First-principles data

When a neutral phosphorus interstitial in ZnP$_{2}$O$_{4}$H$_{4}$ (Pmma) (calculated in a cell of 44 atoms) is calculated with rVV10, the net spin magnetic moment per cell is 1 μ_B and the largest atomic spin magnetic moment is 0.125 μ_B.

When zinc incorporated on the nickel sublattice (site 1 of 2) in La$_{4}$Ni$_{3}$O$_{8}$ (La438) (I4/mmm) (site fraction 1/6) is calculated with PBEsol+DMFT, the maximum dynamically screened moment of a d shell in the paramagnetic state is 0.812 μ_B and the maximum equal-time d-shell moment is 1.054 μ_B.

When GaCd$_{2}$AgTe$_{4}$ (I-42m) is calculated with DFT (PBEsol), the theoretical max. energy gap near E$_{F}$ is 0.446 eV and the theoretical E$_{LUMO}$ − E$_{HOMO}$ is 0.446 eV.

When TaHfCN (R-3m) is calculated with HSE06 hybrid DFT, the electronic DOS in a window of about ±0.2 eV centered on the Fermi energy is 0.243 states/eV per atom.

When Zn$_{2}$MnN$_{3}$ (100) (Cmc2$_{1}$) (slab thickness = 9.4 Å) is calculated with HSE06 hybrid DFT (remark: not the ground state; doubtful), the electron affinity χ is 4.22 eV.

We ran DFT-LDA on the (100) surface of HgZn2Te3 (I-4m2) (8.8 Å film) (remark: doubtful: it includes the strain energy of another functional's geometry) and found that its surface energy γ is 0.35 J/m2.

When WN2 (P6422) is calculated with HSE06 hybrid DFT, the theoretical band gap is 1.61 eV.

We ran HSE06 hybrid DFT on phosphorus incorporated on the sulfur sublattice in HgCd$_{2}$MgS$_{4}$ (I-42m) (site fraction 1/16) (remark: doubtful: the run may have ended in a false, metastable or unconverged electronic or spin state) and found that its theoretical max. energy gap near E$_{F}$ is 1.245 eV and its theoretical E$_{LUMO}$ − E$_{HOMO}$ is 0.000 eV.

When ordered FeSi$_{1.75}$Ge$_{0.25}$ (Imm2) is calculated with DFT (PBEsol), the VRH shear modulus G is 68.00 GPa, the E$_{VRH}$ is 176.9 GPa, the ω$_{max}$(Γ) of the simulation cell is 507.1 cm⁻¹, the mixing energy relative to FeGe$_{2}$ and FeSi$_{2}$ in the P42/mnm structure is 7.088 meV per atom, the Poisson's ratio (Hill) is 0.301 and the polycrystalline longitudinal elastic wave velocity v$_{l}$ is 7.155 km s⁻¹.

When the (110) surface of ScPdIn2 (C2/m) (9.0 Å film) is calculated with r²SCAN+D3(BJ), the E$_{vac}$ − E$_{F}$ is 4.00 eV.

We ran DFT (PBEsol) on Al$_{2}$GaIn$_{3}$As$_{2}$P$_{4}$ (Cm) and found that its electron band mass is 0.09 m_e.

When a (100)-oriented surface of KMnCl$_{3}$ (potassium manganese chloride) (P4/mbm) (slab thickness = 3.4 Å) is calculated with BLYP (remark: not the ground state; doubtful: it includes the strain energy of another functional's geometry), the surface energy γ is 0.15 J/m2.

We ran DFT (PBEsol) on a neutral arsenic interstitial in Ga$_{2}$In$_{4}$PAs$_{5}$ (P1) (36-atom supercell, referenced to the pure elements) and found that its ΔE$_{f}$ is 2.41 eV.

We ran r²SCAN+SOC on a neutral palladium vacancy defect (site 3 of 4) in Sn$_{2}$Pd$_{9}$Hf (P4/mmm) (24-atom supercell, referenced to the pure elements) (remark: doubtful: it includes the strain energy of another functional's geometry) and found that its ΔE$_{f}$ is 1.38 eV.

When ordered Ba$_{2}$As$_{0.5}$P$_{0.5}$ (101) (P4/mmm) (slab thickness = 4.4 Å) is calculated with r2SCAN meta-GGA, the surface energy γ is 0.41 J/m2.

When Mo$_{3}$Ti$_{2}$Si$_{4}$ (010) (P2$_{1}$/c) (slab thickness = 13.2 Å) is calculated with HSE12s+SOC, the theoretical band gap is 0.00 eV.